Task: estimate the LDA result for monoclinic In$_{3}$Al$_{4}$SbAs$_{6}$ (#8) (remark: doubtful: the gap is so narrow that the bands may be inverted).
Answer: effective mass of electrons 0.04 m0

Q: What does PBEsol give for CsKSeS (P3m1)?
A: The effective mass of electrons is 0.41 m0.

Task: estimate the r2SCAN result for monoclinic Ca$_{2}$Li$_{2}$HfSe$_{5}$ (#12).
Answer: effective mass of electrons 0.43 m0

Task: estimate the WC result for rhombohedral AuAgF$_{6}$ (#148) (remark: doubtful: it relaxed to a cell whose proportions differ from the given one's by over 8%).
Answer: effective mass of electrons 0.95 m0

Q: What does r2SCAN+rVV10 give for tetragonal AgZn$_{2}$AlO$_{4}$ (#121)?
A: The effective mass of electrons is 0.26 m0.

Q: What does HSE06 give for hexagonal KGaGe (#194)?
A: The effective mass of electrons is 0.32 m0.

Task: estimate the r2SCAN result for Ca2PbS3 (P-3m1).
Answer: effective mass of electrons 0.36 m0

Task: estimate the HSE06 result for rhombohedral LaTlS$_{2}$ (#166).
Answer: effective mass of electrons 1.43 m0

Q: What does MS1 give for trigonal Hf$_{2}$ZrS$_{2}$Se$_{4}$ (#156)?
A: The effective mass of electrons is 0.59 m0.

Task: estimate the r2SCAN result for CdHgZnS3 (Cm).
Answer: effective mass of electrons 0.12 m0

Q: What does PBEsol give for CsTlHfF6 (P312)?
A: The effective mass of electrons is 1.30 m0.

Task: estimate the GLLB-SC result for Cd2SiGePSbAs2 (P1).
Answer: effective mass of electrons 0.05 m0

Task: estimate the PBEsol result for trigonal Ba$_{2}$SrS$_{3}$ (#164).
Answer: effective mass of electrons 0.42 m0

Task: estimate the HSE06 result for tetragonal CsK$_{2}$Br$_{3}$ (#139).
Answer: effective mass of electrons 0.39 m0

Q: What does r2SCAN give for CuAu-ordered Ga$_{0.5}$Al$_{0.5}$N (at 4 GPa)?
A: The effective mass of electrons is 0.27 m0.

Task: estimate the r2SCAN result for rhombohedral CdAlSbS (#160).
Answer: effective mass of electrons 0.16 m0

Task: estimate the PBEsol result for InAl5P6 (R3).
Answer: effective mass of electrons 0.33 m0

Q: What does LDA give for trigonal Ga$_{6}$Se$_{5}$S (#156)?
A: The effective mass of electrons is 0.11 m0.

Q: What does mBEEF give for cubic BaCaTiSnO$_{6}$ (#216) (remark: doubtful)?
A: The effective mass of electrons is 3.63 m0.

Task: estimate the SG4 result for triclinic CuAgAl$_{2}$Se$_{2}$Te$_{2}$ (#1).
Answer: effective mass of electrons 0.11 m0

Q: What does r2SCAN+D3(BJ) give for monoclinic I$_{2}$BrF (#12)?
A: The effective mass of electrons is 0.89 m0.

Q: What does HSE06 give for monoclinic Mg$_{6}$Se$_{4}$TeS (#8)?
A: The effective mass of electrons is 0.22 m0.

Q: What does LDA give for monoclinic Li$_{2}$BiSbS$_{4}$ (#10)?
A: The effective mass of electrons is 0.26 m0.

Q: What does PBEsol give for rhombohedral RbBiSe$_{2}$ (#166)?
A: The effective mass of electrons is 0.17 m0.

Task: estimate the r2SCAN+D3(BJ) result for trigonal Hf$_{2}$PtS$_{6}$ (#164).
Answer: effective mass of electrons 0.59 m0

Task: estimate the PBEsol result for tetragonal Na$_{2}$LiSbS$_{4}$ (#111).
Answer: effective mass of electrons 0.84 m0

Task: estimate the PBEsol result for Mg2GeSiN4 (I-4).
Answer: effective mass of electrons 0.35 m0

Q: What does PBEsol give for rhombohedral AuCNS (#160)?
A: The effective mass of electrons is 0.48 m0.

Task: estimate the r2SCAN result for MgGaAlSe2Te2 (C2).
Answer: effective mass of electrons 0.32 m0

Q: What does r2SCAN give for orthorhombic Cd$_{2}$AlPN$_{4}$ (#31)?
A: The effective mass of electrons is 0.29 m0.

Q: What does r2SCAN give for trigonal Ca$_{2}$MgAl$_{6}$C$_{6}$ (#162)?
A: The effective mass of electrons is 0.41 m0.

Task: estimate the HSE06 result for orthorhombic GaAl$_{3}$N$_{3}$P (#38).
Answer: effective mass of electrons 0.27 m0